Calculations on BuNH2 adsorbed on bare TiN(100) (coverage 0.86 per nm², intact) with rev-vdW-DF2 (remark: the same calculation in r2SCAN+rVV10 missed its lab check) yield an adsorption energy (negative if bound) of -1.19 eV. Calculations on atomic F adsorbed on diamond(111), with one H on each top C atom (coverage 1.14 per nm²) with rev-vdW-DF2//r2SCAN+rVV10 (remark: not checked against measurements; the gap nearly closes, so it's sensitive to the cell and method; at best metastable, as a reacted form is lower in r2SCAN+rVV10) yield an adsorption energy (negative if bound) of -1.92 eV and an E$_{ads}$ (vs. ½ F$_2$) of -0.74 eV. Calculations on ZrCp(NMe2)3 adsorbed on amorphous SiO2 with 4.1 OH per nm² (coverage 0.69 per nm², intact) with r2SCAN+rVV10 in VASP (remark: this method missed its lab check; one small patch, and a learned potential made the glass; the surface is metastable, as it has a lower form; at best metastable, as a reacted form is lower in r2SCAN+rVV10) yield an adsorption energy (negative if bound) of -1.40 eV. Calculations on N2H4 adsorbed on Ru(0001) with r2SCAN+rVV10//rev-vdW-DF2 (remark: the same calculation in rev-vdW-DF2 missed its lab check) yield an adsorption energy E$_{ads}$ (negative = bound) of -1.91 eV and a ΔE$_{form}$ (ref. NH$_3$(g) and H$_2$(g)) of 0.14 eV. With rev-vdW-DF2, we obtain for Rh(acac)3 on Rh(111) precovered with 5.1 × 10¹⁴ H atoms/cm² (1.57 nm² cell, acac: acetylacetonate) (remark: this method missed its lab check on clean surfaces) an adsorption energy E$_{ads}$ (negative = bound) of -2.34 eV and a change in adsorption energy relative to the clean surface (positive = weaker binding) of 0.10 eV. Calculations on Pt(MeCp)Me3 adsorbed on bare MgO(100) (coverage 0.71 per nm², intact) with HSE06-D3//r2SCAN+rVV10 (remark: not checked against measurements) yield an adsorption energy (negative if bound) of -1.08 eV. Calculations on CH$_3$ on Al-terminated θ-CuAl$_2$(001) with 10.9 preadsorbed O atoms per nm² (1.46 nm² cell) with r2SCAN+rVV10//rev-vdW-DF2 (remark: the same calculation in rev-vdW-DF2 missed its lab check on clean surfaces; the surface itself rearranges; an adsorbed state may be short-lived; the layer has a lower arrangement that the search missed; may include a further rebuilding of the surface) yield an adsorption energy E$_{ads}$ (negative = bound) of -2.80 eV and a change in adsorption energy relative to the clean surface (positive = weaker binding) of -0.70 eV. Calculations on adsorbed H$_2$O on Mo(110) with preadsorbed O at 10.7 atoms/nm² (1.12 nm² cell) with RPBE//rev-vdW-DF2 (remark: the same calculation in rev-vdW-DF2 missed its lab check on clean surfaces; the layer rearranges into a lower form than its reference) yield an adsorption energy E$_{ads}$ (negative = bound) of -0.17 eV and a change in adsorption energy relative to the clean surface (positive = weaker binding) of 0.12 eV. With rev-vdW-DF2, we obtain for Sn(OMe)4 adsorbed on bare Cu(111) (coverage 1.14 per nm², intact) (remark: the same calculation in r2SCAN+rVV10 missed its lab check; partly dissociated, with a bond stretched by over 18%) an adsorption energy (negative if bound) of -2.46 eV. Calculations on HCl adsorbed on the clean GaSb(110) surface (coverage 0.63 per nm², intact) with HSE06-D3//r2SCAN+rVV10 (remark: the same calculation in r2SCAN+rVV10 missed its lab check) yield an adsorption energy (negative if bound) of -0.51 eV. Calculations on XeF$_2$ adsorbed on the β-Si$_3$N$_4$(0001) surface bearing 6.0 F and 6.0 NH groups per nm² (coverage 0.67 per nm², intact) with r2SCAN+rVV10 (remark: not checked against measurements; at best metastable, as a reacted form is lower in r2SCAN+rVV10) yield an adsorption energy (negative if bound) of -0.46 eV. Calculations on TiCl4 adsorbed on Al-terminated Al3Ti(110) with optB88-vdW//rev-vdW-DF2 (remark: the same calculation in rev-vdW-DF2 missed its lab check) yield an adsorption energy E$_{ads}$ (negative = bound) of -2.37 eV and a formation energy w.r.t. Ti(s) + HCl(g) + H$_2$(g) of -7.43 eV. Calculations on CO2 adsorbed on Al/Sc-terminated Al3Sc(111) with r2SCAN+rVV10//rev-vdW-DF2 (remark: the same calculation in rev-vdW-DF2 missed its lab check) yield an adsorption energy E$_{ads}$ (negative = bound) of -1.32 eV and a formation energy referenced to gas-phase H$_2$O, CH$_4$ and H$_2$ of 1.00 eV. With RPBE-D3//r2SCAN+rVV10, we obtain for HCl on a-Al$_2$O$_3$ with 7.2 F per nm² (coverage 0.90 per nm², intact) (remark: not checked against measurements; one small patch, and a learned potential made the glass; the surface is metastable, as it has a lower form; a bond of the surface opens) an adsorption energy (negative if bound) of -0.59 eV. With r2SCAN+rVV10, we obtain for Mo(NMe2)4 adsorbed on hydroxylated monoclinic ZrO2(-111), with 4.5 bridging OH per nm² (coverage 0.75 per nm², intact) (remark: not checked against measurements; a lower magnetic state wasn't used; at best metastable, as a reacted form is lower in r2SCAN+rVV10; a bond of the surface opens) an adsorption energy (negative if bound) of -1.64 eV. Calculations on CO adsorbed on Co/Si-terminated CoSi(100) precovered with 9.4 SiCl per nm² (1.17 nm² cell) with rev-vdW-DF2 (remark: this method missed its lab check on clean surfaces; the layer rearranges into a higher form than its reference, and a lower one may exist) yield an adsorption energy E$_{ads}$ (negative = bound) of -0.43 eV and a change in adsorption energy relative to the clean surface (positive = weaker binding) of 1.66 eV. Calculations on acetylacetone (enol) adsorbed on fluorinated monoclinic HfO2(001), with 7.6 bridging F per nm² (coverage 0.95 per nm², intact) with RPA+rSE@PBEsol//r2SCAN+rVV10 (remark: not checked against measurements; one of several forms of this termination; the surface is metastable, as it has a lower form) yield an adsorption energy (negative if bound) of -1.56 eV. With rev-vdW-DF2, we obtain for atomic N adsorbed on W(110), with half a layer of O in threefold hollows (2×1) (coverage 0.88 per nm²) (remark: not checked against measurements; a bond of the surface opens) an adsorption energy (negative if bound) of -6.43 eV and an E$_{ads}$ (vs. ½ N$_2$) of -1.27 eV. With r2SCAN+rVV10, we obtain for NH2 adsorbed on GaN(0001), with OH on three in four of the top Ga atoms and H2O on the rest (coverage 0.95 per nm², intact) (remark: not checked against measurements; the slab has an unscreened polarization field; the surface is metastable, as it has a lower form) an adsorption energy (negative if bound) of -0.38 eV. Calculations on CO/hydroxylated wz-ZnO(0001) with a bridging OH coverage of 5.6 nm⁻² (coverage 0.92 per nm², intact) with r2SCAN+rVV10 (remark: not checked against measurements; the slab has an unscreened polarization field; a bond of the surface opens) yield an adsorption energy (negative if bound) of -0.89 eV. Calculations on atomic Cl adsorbed on AlN(10-10), with one F on each top Al and one H on each top N (coverage 1.08 per nm²) with rev-vdW-DF2//r2SCAN+rVV10 (remark: not checked against measurements) yield an adsorption energy (negative if bound) of -0.32 eV and an E$_{ads}$ (vs. ½ Cl$_2$) of 1.10 eV. With rev-vdW-DF2, we obtain for atomic O adsorbed on bare C54-TiSi2(001) (coverage 0.64 per nm²) (remark: not checked against measurements; the thin slab distorts; the surface is metastable, as it has a lower form) an adsorption energy (negative if bound) of -7.12 eV and an E$_{ads}$ (vs. ½ O$_2$) of -4.03 eV. Calculations on adsorbed AlH(CH$_3$)$_2$ on the Al-terminated γ-TiAl(110) surface with r2SCAN+rVV10//rev-vdW-DF2 (remark: the same calculation in rev-vdW-DF2 missed its lab check; the slab's lower magnetic state isn't used) yield an adsorption energy E$_{ads}$ (negative = bound) of -1.81 eV and a formation energy w.r.t. Al(s) + CH$_4$(g) + H$_2$(g) of 0.14 eV. Calculations on CpH adsorbed on Si-terminated CoSi2(111) with optB88-vdW//rev-vdW-DF2 (remark: the same calculation in rev-vdW-DF2 missed its lab check) yield an adsorption energy E$_{ads}$ (negative = bound) of -0.95 eV and a ΔE$_{form}$ (ref. CH$_4$(g) and H$_2$(g)) of 5.02 eV.